First-principles data

crystal, case, theory, remark, total cross section for ionization by electron impact at 10 eV [Å²], total cross section for ionization by electron impact at 12 eV [Å²], total cross section for ionization by electron impact at 15 eV [Å²], total cross section for ionization by electron impact at 20 eV [Å²], total cross section for ionization by electron impact at 30 eV [Å²], total cross section for ionization by electron impact at 50 eV [Å²]
gaseous SiClBrI2, name: bromochlorodiiodosilane, binary-encounter-Bethe (BEB) theory on Hartree-Fock orbitals with an ωB97M-V threshold, not checked against measurements, 0.0630, 1.07, 4.12, 9.19, 15.1, 18.9
gaseous SnCl2(OH), name: dichloro(hydroxo)tin, binary-encounter-Bethe (BEB) theory on Hartree-Fock orbitals with an ωB97M-V threshold, not checked against measurements, 0.0476, 0.238, 1.30, 3.96, 7.55, 10.5